Simulation summary

DD-r²SCAN run on Si, In_Si-Te_Si pair, spin magnetic moments of 0 and 1 μB in charge states +1 and 0, respectively (remark: depends on the cell's size; such values missed their lab check) finished: PL FWHM (0 K, electron capture, initial charge +1) = 0.04 eV, spectral width of the emission at T = 0 K (h⁺ capture, initial q = 0) = 0.06 eV